DFT results

Formula; Method; Remark; Result
cubic RuAl(100)/orthorhombic Sc₂Se₃(111) interface; r²SCAN+rVV10; -; "shortest distance across 2.40 Å; interface dipole -0.77 eV"
tetragonal Ba₂Nb₅O₉(001)/tetragonal AlInAs₂(001) [zincblende (100)]; r²SCAN+rVV10 with HSE06 band edges; this method failed a lab check: a barrier's change between two metals on one substrate; "electron barrier 0.17 eV; hole barrier 1.23 eV"
tetragonal ZrSiS(001)/triclinic In₄Sn₃O₁₂(001) interface; r²SCAN+rVV10; this method failed a lab check: work of separation; work of separation 0.81 J/m²
interface between Ag(001) and CdF₂(111); r²SCAN+rVV10; this method failed a lab check: a work of adhesion's change between two substrates; "work of separation 0.74 J/m²; work of adhesion (at most twice the metal's surface energy) 0.74 J/m²; contact angle 116 degrees"